First-principles data

Calculations on a hydrogen interstitial defect in beta-carborundum (3C polytype, charge +1, Cs symmetry, local vibrational mode: the 2nd highest of 2, a bend or wag of H across its bond to C) with HSE06 at r²SCAN's lattice yield a harmonic wavenumber of 1007 cm-1.
Calculations on an iridium-for-silicon substitution in alpha-quartz silicon(IV) oxide in P3221, no. 154 (net spin 1 μB at charge -2 and 2 μB at charge -3, in a metastable form at charge -2) with DD-r²SCAN (remark: a lower electronic state was found; the spin is unsure; an unsure charge correction; such values missed their lab check) yield a vertical emission energy if radiative (electron capture at charge -2) of 0.77 eV, a vertical photoionization energy (electron release from charge -3) of 3.81 eV, a vertical emission energy if radiative (hole capture at charge -3) of 6.77 eV and a vertical photoionization energy (hole release from charge -2) of 9.81 eV.
With rev-vdW-DF2, we obtain for the reaction Mo(C6H6)2* → Mo(cyclo[CCHCHCHCHCH])(C6H6)* + H* on Mo(110) precovered with 11.4 O per nm² (1.75 nm² cell) (remark: this method puts whole depositions too far uphill; includes a transfer of charge that depends on the cell, and is probably overstated; the layer rearranges into a higher form than its reference, and a lower one may exist; the layer has a lower arrangement that the search missed) a reaction energy (each species adsorbed separately) of -1.43 eV.
Calculations on a gallium-for-molybdenum substitution in 2H-molybdenum(IV) selenide in P63/mmc, no. 194 (in the growth that favours it most, with chemical potentials relative to the elements of -1.74 eV for Ga and -2.27 eV for Mo) with r²SCAN+rVV10 with HSE06 band edges (remark: not checked against measurements) yield a formation energy with Fermi level at valence band top (charge +1) of 3.70 eV, a formation energy with Fermi level at valence band top (charge 0) of 3.38 eV, a formation energy with Fermi level at valence band top (charge -1) of 3.91 eV, a formation energy with Fermi level at valence band top (charge -2) of 4.89 eV, a formation energy with Fermi level at valence band top (charge -3) of 6.24 eV and a formation energy with Fermi level in mid gap of 3.22 eV.
Calculations on bis(ethylcyclopentadienyl)ruthenium adsorbed on a full inhibitor layer of iodoethane (bound by EtI → C2H5* + I*; 2.7 per nm²) on Cu(111) (clean surface) (1.48 nm² cell, gas at 10 Pa) with transition-state theory on r²SCAN+rVV10 (remark: not checked against measurements; with estimated vibrations) yield a log10 of the equilibrium fractional coverage by the intact molecule, ignoring reactions (250 °C) of -8.2.
With r²SCAN, we obtain for an O atom (bonded to 2 Ga and 1 Zn; 3.05 Å from the defect) at an O vacancy (charge +2; the missing O was bonded to 1 Ga and 3 Zn; nearest metals Ga at 2.1 Å, Zn at 2.2 Å, Zn at 2.2 Å, Zn at 2.2 Å and Ga at 3.0 Å) in gallium zinc oxide (amorphous, 1 Ga per 1 Zn) (remark: not checked against measurements; a learned potential made the glass; includes a lasting rearrangement of the glass; without the cell's charged background, about 0.2 eV higher per unit of positive charge; with the core hole its sign may differ) an initial-state O 1s binding-energy shift (relative to its element's mean in the defect-free film) of 0.45 eV and an initial-state O 1s binding-energy shift (relative to the same atom without the defect) of 0.13 eV.
Calculations on gaseous C2F5CH=CH2⁻ (doublet, much stretched, anion of: 3,3,4,4,4-pentafluoro-1-butene) with ωB97X-D3(BJ) (remark: the ion is at best metastable) yield a shortest C-H distance of 1.084 Å, a shortest C-C distance of 1.371 Å and a shortest C-F distance of 1.344 Å.
With scalar-relativistic r²SCAN, we obtain for a two-atom system of uncharged N and Cu in free space (lowest electronic state found) a highest occupied orbital energy (0.4 Å apart) of -6.31 eV, a highest occupied orbital energy (0.45 Å apart) of -5.98 eV, a highest occupied orbital energy (0.5 Å apart) of -5.74 eV, a highest occupied orbital energy (0.6 Å apart) of -5.44 eV, a highest occupied orbital energy (0.7 Å apart) of -5.27 eV and a highest occupied orbital energy (0.8 Å apart) of -4.92 eV.
With r²SCAN + transition-state theory, we obtain for missing oxygen atom in amorphous In-Zn oxide with an In-to-Zn atomic ratio of 1:1 (162-atom sample no. 4) (remark: a learned potential made the glass; not checked against measurements) a log10 of the defect's diffusivity in cm²/s (charge +2, at 100 °C) of -19.0, a log10 of the defect's diffusivity in cm²/s (charge +2, at 200 °C) of -15.2, a log10 of the defect's diffusivity in cm²/s (charge +2, at 300 °C) of -12.8 and a log10 of the defect's diffusivity in cm²/s (charge +2, at 400 °C) of -11.2.
Calculations on bis(cyclopentadienyl)dimethylhafnium adsorbed on a full inhibitor layer of acetic acid (bound by AcOH + NH2* → C2H3O2* + NH3; 4.3 per nm²) on amorphous Si3N4 with 4.3×10¹⁴ cm⁻² NH2 and 4.3×10¹⁴ cm⁻² NH (1.16 nm² cell) with HSE06-D3(BJ)//r²SCAN+rVV10 (remark: not checked against measurements; one patch of a glass that a learned potential made; the slab has a lower form) yield a molecular adsorption energy (negative if bound) of -0.90 eV.
Calculations on CH2C(O)CHCO* dissociation to CHC(O)CHCO* + H* at the (10-11) surface of ruthenium with RPBE//rev-vdW-DF2 yield an activation barrier from the adsorbed reactant of 0.86 eV.
Calculations on an O atom (bonded to 2 Ga and 1 Zn at 1.81 to 2.00 Å) in a-InGaZnO4 (low density, 5.24 g/cc) (defect-free, quenched sample 8) with HSE06 on r²SCAN geometries (remark: such values missed their lab check; a learned potential made the glass) yield a quadrupole coupling C_Q of ¹⁷O of 5.51 MHz.
With B2GP-PLYP-D3(BJ)//ωB97X-D3(BJ), we obtain for the gas-phase DI channel e⁻ + WHCl5 → 2e⁻ + WHCl4⁺ + Cl (remark: not checked against measurements) a thermochemical threshold energy at 0 K of 10.32 eV.
With scalar-relativistic CCSD(T), we obtain for a two-atom system of uncharged Tc and Bi in free space (lowest electronic state found, relative to the separate atoms) (remark: not checked against measurements; lacks spin-orbit coupling, which matters here) an interaction energy (2.2 Å apart) of -0.389 eV and an interaction energy (2.4 Å apart) of -1.306 eV.
With rev-vdW-DF2//r²SCAN+rVV10, we obtain for the reaction Cu* + I* + HNMe2(g) → Cu vacancy + Cu(NMe2)(g) + HI(g) at a top Cu atom (originally bonded to 3 I) on CuI(110) (1.52 nm² cell) (remark: r2SCAN+rVV10 missed its lab check on which materials etch; includes a rearrangement of the surface; the vacancy's form may be peculiar to r2SCAN+rVV10) an overall reaction energy per atom removed of 4.85 eV.
Calculations on interstitial phosphorus in gallium monophosphide (GaP) (charge +1, atom: P with 1 P at 2.19 Å and 3 Ga at 2.35 to 2.45 Å, bonded to the defect's own P) with r²SCAN ΔSCF (remark: such values missed their lab check, which had only other elements) yield a core-level P 2p binding-energy shift (relative to the perfect crystal) of 0.70 eV, an initial-state part of the P 2p shift (relative to the perfect crystal) of 0.79 eV and a final-state (screening) part of the P 2p shift (relative to the perfect crystal) of -0.09 eV.